Computed values

| Formula | Symmetry | Theory | Remark | net spin moment [μB/atom] |
|---|---|---|---|---|
| GaV3O8 | Cm | r2SCAN+rVV10 | the magnetic order is undecided | 0.17 |
| TiMoN2 | R-3m | r²SCAN | - | 0.00 |
| SnW$_{2}$O$_{8}$ | No. 13 | r²SCAN | - | 0.00 |
| SrOsO$_{3}$ | No. 62 | r²SCAN | - | 0.40 |
| BeSnAsP | No. 24 | r²SCAN | - | 0.00 |
| Ti$_{2}$GaN | No. 194 | r2SCAN+rVV10 | - | 0.00 |
| GeSbS | C2/m | rev-vdW-DF2 | - | 0.00 |
| TlAc$_{3}$O$_{6}$ | No. 36 | r²SCAN | - | 0.00 |
| silver orthosilicate | No. 86 | r²SCAN | - | 0.00 |
| Sc5Rh4Si6 | Immm | r2SCAN+rVV10 | - | 0.00 |
| Na$_{3}$Ag$_{4}$Sb$_{4}$ | No. 71 | r2SCAN+rVV10 | - | 0.00 |
| YVO3 | Pnma | r2SCAN+rVV10 | the magnetic order is undecided | 0.40 |
| TmCoGe | No. 62 | r²SCAN | 4f moments left out | 0.00 |
| Sc$_{3}$Pd$_{5}$ | No. 63 | r²SCAN | - | 0.00 |
| zinc-blende magnesium selenide | - | r²SCAN | - | 0.00 |
| silver tungstate | No. 58 | HSE06 | - | 0.00 |
| Ag2Se | P212121 | r²SCAN | - | 0.00 |
| SrCuSbOSe$_{2}$ | No. 11 | r2SCAN+rVV10 | - | 0.00 |
| beta-SnSe | Cmcm | r2SCAN+rVV10 | - | 0.00 |
| PrP$_{3}$O$_{9}$·5H$_{2}$O | No. 2 | r2SCAN+rVV10 | 4f moments left out | 0.00 |
| SrTa$_{2}$Os$_{2}$ | No. 139 | r²SCAN | - | 0.00 |
| Y$_{2}$Ir$_{2}$Sn | No. 15 | r2SCAN+rVV10 | - | 0.00 |
| YSc$_{2}$N$_{3}$ | No. 164 | r²SCAN | - | 0.00 |
| CaAg$_{2}$S$_{2}$ | No. 92 | r2SCAN+rVV10 | - | 0.00 |
| Na10CaSn12 | I-43m | r2SCAN+rVV10 | - | 0.00 |
| Ba$_{6}$IrO$_{2}$ | No. 12 | r²SCAN | the magnetic order is undecided | 0.06 |
| CaAgZn | No. 62 | r²SCAN | - | 0.00 |
| AuSbF$_{6}$ | No. 148 | PBE0 | - | 0.00 |
| V$_{4}$Ga$_{3}$ | No. 139 | r²SCAN | - | 0.00 |
| Al$_{2}$SiSe | No. 122 | HSE06 | - | 0.00 |
| DyCrTeO$_{6}$ | No. 163 | r2SCAN+U | 4f moments left out | 0.00 |
| Sc$_{4}$GeSe$_{2}$ | No. 63 | r²SCAN | the magnetic order is undecided | 0.08 |